Cu₂Be₂Ca₃As₄ (P3̄m1, no. 164)
functional: r2SCAN meta-GGA
volume: 19 Å³/atom

InLa₂N (P6₃/mmc, no. 194)
functional: PET-OMat-S (machine-learned potential)
lowest optical phonon at the zone centre (negative if imaginary): 26.42 cm⁻¹

PbZrBa₂O₆ (Fm3̄m, no. 225), ε_[111] = +1%, uniaxial
functional: PET-MAD-S 1.6 (machine-learned potential)
energy relative to the unstrained cell: 0.907 meV/atom
uniaxial stress, positive in tension: 1.902 GPa

ZnPbSe₂ (P6₃mc, no. 186)
functional: HSE06 hybrid DFT
calculated smallest direct gap: 1.930 eV

Hg₃Na₂KSbP (R3m, no. 160)
functional: PET-OMAD-S (machine-learned potential)
remark: doubtful: it relaxed to a cell whose proportions differ from the given one's by over 8%; without LO-TO splitting
highest zone-center phonon: 252 cm-1

SrGeSSe (P4/mmm, no. 123)
functional: PET-MAD-S 1.6 (machine-learned potential)
shear modulus (Hill average): 34.33 GPa
Young's modulus (Hill average): 85.88 GPa
elastic constant C11: 97.63 GPa
elastic constant C12: 52.19 GPa
elastic constant C13: 18.35 GPa
elastic constant C33: 143.9 GPa

SrPb2Bi (P4/mmm), +1.6% biaxial strain in the (110) plane, other dimensions held
functional: vdW-DF-C09
remark: doubtful: the differences between the cells may be largely numerical noise or rounding; without LO-TO splitting
highest zone-center phonon: 126 cm-1

AgYSe₂ (P4̄2₁m, no. 113)
functional: PET-MAD-S 1.6 (machine-learned potential)
elastic constant C44: 27.85 GPa
Poisson's ratio (Hill average): 0.279
longitudinal speed of sound in a polycrystal: 3.950 km/s
transverse speed of sound in a polycrystal: 2.186 km/s
elastic Debye temperature: 249.4 K

kesterite ZnAg₂GeS₄
functional: GGA-PBEsol
lowest optical phonon at the zone centre (negative if imaginary): 31.67 cm⁻¹

Ga₅P₂AsSb₂ (R3m, no. 160)
functional: GGA-PBEsol
formation energy: -0.2 eV/atom

SbSeBr (P3m1, no. 156)
functional: PBE0
calculated smallest direct gap: 1.868 eV

Cu₂RbCs₃P₂ (Pm, no. 6)
functional: r2SCAN+SOC
volume: 32 Å³/atom